Cd4SSeTe2 (Cm) | hybrid DFT (HSE06) | theoretical direct gap E_g,dir 0.955 eV